{"formula": "Sr2Mg3Rh2", "sg": "C2/m", "xc": "r²SCAN", "permittivity at 633 nm (ε1)": -6.2, "permittivity at 633 nm (ε2)": 12}
{"formula": "ScZrFeCu", "sg": "F-43m", "xc": "r²SCAN", "wavelength (dip in reflectance) [nm]": 440, "reflectance (dip in reflectance) [%]": 40}